First-principles data

The reaction [C4H12NSi]* + Ru(tmm)(CO)3 → [C4H12NSi]Ru(tmm)(CO)2* + CO (Ru(tmm)(CO)3 = tricarbonyl(trimethylenemethane)ruthenium) at a full inhibitor layer of bis(dimethylamino)dimethylsilane (bound by SiMe2(NMe2)2 + H* → SiC4H12N* + C2H7N; 1.7 per nm²), less one molecule per cell, on amorphous HfO2 with 6.7 OH per nm² (1.19 nm² cell) was studied in ωB97M-V//r2SCAN+rVV10 (remark: not checked against measurements; an unconfirmed saddle; one patch of a glass that a learned potential made), where its transition-state energy relative to the separated reactants equals 1.47 eV and its barrier height measured from the adsorbed state equals 2.44 eV. The reaction [C6H13S]* + MoCl5 → Cl* + [C6H13S]MoCl4 at a full inhibitor layer of hexanethiol (bound by HexSH → C6H13S* + ½ H2; 5.6 per nm²), less one molecule per cell, on bare TiN(100) slab (1.78 nm² supercell) was studied in r2SCAN+rVV10 (remark: not checked against measurements; from a constrained structure, not a true saddle; the products lie above the transition state), where its transition-state energy relative to the separated reactants equals -0.89 eV. Within HSE06-D3(BJ)//r2SCAN+rVV10, the reaction O-H* + AlMe2(OiPr) → O-AlMe2* + iPrOH (AlMe2(OiPr) = isopropoxodimethylaluminium) at a full inhibitor layer of acetic acid (bound by AcOH + OH* → C2H3O2* + H2O; 5.4 per nm²) on a-Al₂O₃ (7.2 OH/nm²) (1.11 nm² supercell) (remark: not checked against measurements; one patch of a glass that a learned potential made; the reference layer relaxed to a lower form; the slab has a lower form) is found to have a transition-state energy relative to the separated reactants of 1.02 eV, a barrier height measured from the adsorbed state of 2.47 eV, a ΔETS, inhibited minus uninhibited surface, each at its best site of 3.43 eV, a ΔE, separated reactants → adsorbed products of 0.57 eV and a reaction energy from the separated reactants to the separated products of 0.33 eV. The reaction O-[C4H12NSi]* + TiCl4 → O-TiCl3* + [C4H12NSi]Cl at a full inhibitor layer of bis(dimethylamino)dimethylsilane (bound by SiMe2(NMe2)2 + H* → SiC4H12N* + C2H7N; 2.1 per nm²), less one molecule per cell, on a-SiO₂ (4.1 OH/nm²) (1.45 nm² supercell) was studied in optB88-vdW//r2SCAN+rVV10 (remark: not checked against measurements; one patch of a glass that a learned potential made; the reference layer relaxed to a lower form; the slab has a lower form), where its transition-state energy relative to the separated reactants equals 1.10 eV, its barrier height measured from the adsorbed state equals 1.61 eV, its ΔE, separated reactants → adsorbed products equals -0.10 eV and its reaction energy from the separated reactants to the separated products equals 0.44 eV. The reaction MoO2Cl2 → MoO2Cl* + Cl* at a full inhibitor layer of methanesulfonic acid (bound by MeSO3H → CH3SO3* + ½ H2; 5.9 per nm²) on clean Mo(110) surface (1.54 nm² supercell) was studied in optB88-vdW//r2SCAN+rVV10 (remark: not checked against measurements; the inhibitors move aside, over an unknown barrier; the top may be a constrained point on the way into the layer), where its transition-state energy relative to the separated reactants equals 0.34 eV. The reaction Ru(tmm)(CO)3 → Ru(tmm)(CO)2* + CO (Ru(tmm)(CO)3 = tricarbonyl(trimethylenemethane)ruthenium) at a full inhibitor layer of butanoic acid (bound by nPrCOOH + NH2* → C4H7O2* + NH3; 4.3 per nm²), less one molecule per cell, on amorphous Si3N4 with 4.3 NH2 and 4.3 NH per nm² (1.16 nm² cell) was studied in rev-vdW-DF2//r2SCAN+rVV10 (remark: not checked against measurements; its edge-sharing tetrahedra may be unusually reactive; one patch of a glass that a learned potential made; the slab has a lower form), where its transition-state energy relative to the separated reactants equals 1.73 eV, its barrier height measured from the adsorbed state equals 2.27 eV, its ΔETS, inhibited minus uninhibited surface, each at its best site equals 0.74 eV, its ΔE, separated reactants → adsorbed products equals 1.02 eV and its reaction energy from the separated reactants to the separated products equals 1.10 eV. Within rev-vdW-DF2//r2SCAN+rVV10, the reaction [C6H5S]* + Ru(tmm)(CO)3 → [C6H5S]Ru(tmm)(CO)2* + CO (Ru(tmm)(CO)3 = tricarbonyl(trimethylenemethane)ruthenium) at a full inhibitor layer of benzenethiol (bound by PhSH → C6H5S* + ½ H2; 5.4 per nm²) on bare Cu(111) (1.48 nm² cell) (remark: not checked against measurements; from a constrained structure, not a true saddle) is found to have a transition-state energy relative to the separated reactants of 9.38 eV and a barrier height measured from the adsorbed state of 9.74 eV. Within optB88-vdW//r2SCAN+rVV10, the reaction MoF6 → MoF5* + F* at a full inhibitor layer of butanethiol (bound by BuSH → C4H9* + S* + ½ H2; 2.7 per nm²) on clean W(110) surface (1.48 nm² supercell) (remark: not checked against measurements; a higher saddle may lie on the way; an unconfirmed saddle; its electronic state is in doubt; the inhibitors move aside, over an unknown barrier) is found to have a transition-state energy relative to the separated reactants of -1.90 eV, a barrier height measured from the adsorbed state of 0.17 eV and a ΔETS, inhibited minus uninhibited surface, each at its best site of 0.81 eV. The reaction C4H9S* + NH3 → BuSH + NH2* at a full inhibitor layer of butanethiol (bound by BuSH → C4H9S* + ½ H2; 5.7 per nm²) on clean Ru(0001) surface (1.57 nm² supercell) was studied in optB88-vdW//r2SCAN+rVV10 (remark: r2SCAN+rVV10 missed its lab check on layers' densities and losses; a higher saddle may lie on the way), where its transition-state energy relative to the separated reactants equals 1.31 eV. The reaction Si-Si + HCl → Si-Cl + H-Si of one molecule with one Si-Si bond in amorphous hydrogenated silicon carbide (a-SiC:H) containing 42 at.% hydrogen (Si₄₀C₄₄H₆₀ model) (single reaction site chosen for low ETS, 2.28 Å bond, first shell of attacked Si: 2 C and 2 Si, of leaving Si: 3 C and 1 Si, θ at the leaving atom = 103°, 112° and 117° relative to the bond) was studied in r2SCAN+rVV10 (remark: barely checked against measurements; the glass is a bond-switching model; other bonds change too; probably about 0.2 eV too low, to judge by coupled cluster on molecules), where its transition state energy ETS (referenced to the free gas and pristine glass) equals 1.14 eV and its Ea (from the molecule's lowest state next to the bond) equals 0.95 eV. The reaction O-[C4H12NSi]* + MoCl5 → O-MoCl4* + [C4H12NSi]Cl at a full inhibitor layer of bis(dimethylamino)dimethylsilane (bound by SiMe2(NMe2)2 + H* → SiC4H12N* + C2H7N; 1.9 per nm²) on disordered RuO2 layer on Ru(0001), with 3.8 OH per nm² (a model of ruthenium's native oxide) (1.57 nm² cell) was studied in r2SCAN+rVV10 (remark: not checked against measurements; a structure isn't fully relaxed; from a constrained structure, not a true saddle; its electronic state is in doubt; one patch of a glass that a learned potential made; the true top may be higher), where its transition-state energy relative to the separated reactants equals 1.46 eV. The reaction Ru(EtCp)2 → C14H17Ru* + H* (by C-H scission; Ru(EtCp)2 = bis(ethylcyclopentadienyl)ruthenium) on clean Co(0001) surface (0.84 nm² supercell) was studied in optB88-vdW//r2SCAN+rVV10 (remark: r2SCAN+rVV10 missed its lab check on barriers; crowded by its periodic images; the saddle may be that of another motion), where its transition-state energy relative to the separated reactants equals -0.45 eV.